Calculated properties

Task: estimate the LDA result for ilmenite-type MgGeO3 (R-3) (on the lattice of MgTiO3).
Answer: Hill-averaged shear modulus G_H 95.41 GPa, Young's modulus (Voigt–Reuss–Hill average) 238.1 GPa, elastic stiffness c11 333.7 GPa, elastic stiffness c12 117.9 GPa and elastic stiffness c13 65.45 GPa

Q: What does GW (G0W0 from PBE) give for CsBiF6 (R-3)?
A: The calculated direct gap E_g,dir is 6.534 eV.

Task: estimate the PET-OMAD-S (machine-learned potential) result for Nb2Si3C5 (R3m) (+2% [0001] uniaxial strain).
Answer: cell volume per atom 11.9 Å³/atom

Q: What does PBEsol give for PtNiSi2 (Pmc21) (-2.4% uniaxial strain along [010])?
A: The lattice constant a is 3.494 Å, the b lattice parameter is 5.638 Å, the c-axis lattice parameter is 5.369 Å, the calculated density is 9.732 g/cm³, the mean nearest-neighbour (NN) spacing is 2.306 Å and the d_min(Ni–first shell) is 2.276 Å.